Calculated properties

Within r²SCAN, NaPd2AuSi2 [Imma] is found to have a density of 7.92 g/cm³, an energy above competing phases of 28 meV/atom, a cohesive energy of 4.15 eV/atom and a states at Fermi level of 0.227 per eV per atom.
monoclinic K2Er2B2SeO10 [P2_1/c, monoclinic] was studied in r²SCAN, where its density equals 5.50 g/cm³ and its energy above competing phases equals 131 meV/atom.
Within r²SCAN+U, NiGe(BO3)2 [R-3] is found to have a density of 4.82 g/cm³ and an energy above competing phases of -12 meV/atom.
Within r²SCAN, cubic V3Te [Pm-3n, cubic] is found to have a density of 8.00 g/cm³, an energy above competing phases of 130 meV/atom, a cohesive energy of 4.26 eV/atom and a states at Fermi level of 0.61 per eV per atom.